DFT results

MS2 gives D019 Fe3Sn (P63/mmc) (FM ordering) (remark: doubtful: it includes the strain energy of another functional's geometry) a formation energy of -0.04 eV atom⁻¹.

PBE predicts that MnCoNi2 (F-43m) (remark: doubtful: it includes the strain energy of another functional's geometry) has a formation energy of 0.07 eV atom⁻¹.

PBEsol gives PtSe (P42/mmc) a formation energy of -0.26 eV atom⁻¹.

PBEsol predicts that Pb2InVO6 (P4/mmm) has a formation energy of -1.59 eV atom⁻¹.

PW91 predicts that ScAlN2 (C2/m) (remark: doubtful: it includes the strain energy of another functional's geometry) has a formation energy of -1.53 eV atom⁻¹.

LDA gives Ga5AlN6 (R3) (remark: doubtful: it includes the strain energy of another functional's geometry) a formation energy of -0.97 eV atom⁻¹.

PET-OMat-S (machine-learned potential) predicts that L10 NiFe (P4/mmm) (started as P4/mmm) has a formation energy of -0.06 eV atom⁻¹.

r2SCAN gives In7GaWSe7 (P3m1) (remark: doubtful: it includes the strain energy of another functional's geometry) a formation energy of -0.31 eV atom⁻¹.

PBE gives lithium digermanate (Li2Ge2O5) (Ccc2) a formation energy of -1.83 eV atom⁻¹.

PBEsol gives YbZrS2F2 (P4mm) a formation energy of -2.77 eV atom⁻¹.

PET-MAD-S 1.6 (machine-learned potential) gives LiScN2F2 (P21/c) a formation energy of -2.09 eV atom⁻¹.

PBEsol gives Y3Si2I (P-3m1) a formation energy of -0.91 eV atom⁻¹.

PBEsol gives BaCaHf2O6 (P4/mmm) a formation energy of -3.33 eV atom⁻¹.

MACE-MPA-0 (machine-learned potential) predicts that BaSrIrO4 (I4mm) has a formation energy of -2.03 eV atom⁻¹.

LDA predicts that Mo2SSe3 (P-3m1) (P-3m1 ordered phase, 5% dissimilar pairs) (remark: doubtful: it includes the strain energy of another functional's geometry) has a formation energy of -0.81 eV atom⁻¹.

SevenNet-l3i5 (machine-learned potential) gives Li2HOI (Pnma) a formation energy of -1.48 eV atom⁻¹.

PBE gives NdFe4Co2Ge6 (Cmcm) a formation energy of -0.26 eV atom⁻¹.

rSCAN gives Bi2FeAlSe6 (R3) (remark: doubtful: it includes the strain energy of another functional's geometry) a formation energy of -0.43 eV atom⁻¹.

SevenNet-0+D3(BJ) (machine-learned potential) gives Ga4AlN5 (R3m) a formation energy of -0.80 eV atom⁻¹.

PET-OMat-S (machine-learned potential) gives Co2ZrSi6 (P-3m1) a formation energy of -0.43 eV atom⁻¹.

PBE gives HfMo2N3 (C2/m) (remark: doubtful: it includes the strain energy of another functional's geometry) a formation energy of -0.82 eV atom⁻¹.

r2SCAN+rVV10 predicts that thallium monoiodide (TlI) (P63/mmc) has a formation energy of -0.80 eV atom⁻¹. When TlI (Cmcm) is measured, the formation enthalpy is -0.6421 eV/atom (298 K).

PBE+U gives Rb3KCr2O5 (C2/c) a formation energy of -1.78 eV atom⁻¹.

PBEsol predicts that Ge2ZrNbO6 (Pmm2) has a formation energy of -2.12 eV atom⁻¹.

LDA gives TaCrN2 (P3m1) (spins ferromagnetic) (remark: doubtful: it includes the strain energy of another functional's geometry) a formation energy of -0.92 eV atom⁻¹.

PBE predicts that V3MnAs2 (Pm) has a formation energy of -0.30 eV atom⁻¹.

r2SCAN predicts that Ti5Al2C3 MAX phase has a formation energy of -0.89 eV atom⁻¹.

PBE gives Ca2ZrHfO6 (R3m) a formation energy of -3.25 eV atom⁻¹.

PBE gives Hg2B2O5 (P-1) a formation energy of -1.45 eV atom⁻¹.

PBE+D3(BJ) predicts that Ti2Pt3Se10 (P-3m1) has a formation energy of -0.65 eV atom⁻¹.

WC gives YSc2Al2N5 (R3m) (R3m order with 10% unlike pairs) (remark: doubtful: it includes the strain energy of another functional's geometry) a formation energy of -1.87 eV atom⁻¹.

PBE+U predicts that mullite-type Bi2Fe2Ga2O9 has a formation energy of -1.88 eV atom⁻¹.